Computed values

Compound & Space group & Case & Method & Remark & Result \\
\hline
ordered Mg0.75Cd0.25Te & P-43m, no. 215 & In on the Mg site, alloy with ordered site occupancies & HSE & this method missed its lab check & highest stable charge state 1 e; minimum stable charge state -1 e \\
t-tellurium & - & Mn at an interstitial site & r²SCAN+rVV10 with HSE06 band edges & a lower state may be missing; a further charge may be stable; this method missed its lab check & highest stable charge state 2 e; minimum stable charge state 0.00 e \\
tetragonal perovskite barium titanate & - & Mg on the Ba site & DD-RSH-CAM & the perfect host is probably unstable at 0 K; the carriers may be the host's own; a charge may not be stable; a further charge may be stable & highest stable charge state 2 e \\
HfZrO4 & Cmmm & Se on O's site, on the 4j site with 2 Hf + 1 Zr neighbours at a mean 2.10 Å & r²SCAN with HSE06 band edges & a further charge may be stable & highest stable charge state 6 e; minimum stable charge state 0.00 e \\
α-molybdenum trioxide & Pnma, no. 62 & Ar at an interstitial site & DD-RSH-CAM & a lower state may be missing; the carriers may be the host's own; a further charge may be stable; this method missed its lab check & highest stable charge state 2 e \\
Pb2ZrTiO6 (PZT 50/50) & R3m, no. 160 & Au on the Ti site & HSE & a further charge may be stable & highest stable charge state 1 e; minimum stable charge state -3 e \\
ordered Ga0.875Al0.125As & F-43m, no. 216 & Ge on the Al site, alloy with ordered site occupancies & r²SCAN with HSE06 band edges & this method missed its lab check & highest stable charge state 1 e; minimum stable charge state 0.00 e \\
BiSbTe3 & P2/m, no. 10 & Au at an interstitial site, alloy with ordered site occupancies & HSE & a lower state may be missing; a further charge may be stable; this method missed its lab check & highest stable charge state 1 e; minimum stable charge state 0.00 e \\